First-principles data

## Cs4La3ErS8 (R-3m)
HSE06 hybrid DFT results
remark: 4f levels left out
computed energy gap: 3.19 eV

## Mn2Ta2O7 (C2/m)
HSE06 hybrid DFT results
computed energy gap: 4.19 eV

## CoNiCu (P4/nmm)
HSE06 hybrid DFT results
computed energy gap: 0.00 eV

## VMo3 (Immm)
r2SCAN meta-GGA results
computed energy gap: 0.00 eV

## Ir2ZnSi (Fm-3m)
r2SCAN meta-GGA results
computed energy gap: 0.00 eV

## Rb3Ho(BO3)2 (P-3m1)
HSE06 hybrid DFT results
remark: 4f levels left out
computed energy gap: 4.36 eV

## Bi2Te2BrCl (P3m1)
HSE06 hybrid DFT results
computed energy gap: 1.73 eV

## Li4SrAs2 (R-3m)
HSE06 hybrid DFT results
computed energy gap: 1.48 eV

## MnAlO(PO4) (P21/c)
HSE06 hybrid DFT results
computed energy gap: 4.85 eV

## Ba2NiRhO6 (Fm-3m)
HSE06 hybrid DFT results
computed energy gap: 1.24 eV

## Pa2ScB6C3 (P6/mmm)
r2SCAN meta-GGA results
computed energy gap: 0.00 eV

## Cu3MnV4O14 (P1)
r2SCAN+U results
computed energy gap: 0.65 eV

## Sn3I4Br2 (P-3m1)
r2SCAN+rVV10 results
computed energy gap: 1.87 eV

## LaMn8P5 (Pmmn)
r2SCAN meta-GGA results
computed energy gap: 0.00 eV

## Rb2Li2GeS4 (C2/c)
HSE06 hybrid DFT results
computed energy gap: 3.83 eV

## Li5CoF8 (Cmmm)
HSE06 hybrid DFT results
computed energy gap: 5.46 eV

## HfTa3B4 (Pmm2)
r2SCAN meta-GGA results
computed energy gap: 0.00 eV

## Bi2CuRuO6 (P21/c)
r2SCAN+U results
computed energy gap: 0.27 eV

## PdUS4 (P2/m)
HSE06 hybrid DFT results
computed energy gap: 0.00 eV

## Ba2MgFe2B2P4O18 (P1)
HSE06 hybrid DFT results
computed energy gap: 3.96 eV

## Cs2VF6 (Cmcm)
HSE06 hybrid DFT results
computed energy gap: 3.41 eV

## CsRb2BO3 (Pmmn)
HSE06 hybrid DFT results
computed energy gap: 3.98 eV

## KAg(SO4)2 (P-1)
r2SCAN meta-GGA results
computed energy gap: 1.15 eV

## SrCaMnF6 (P312)
HSE06 hybrid DFT results
computed energy gap: 5.36 eV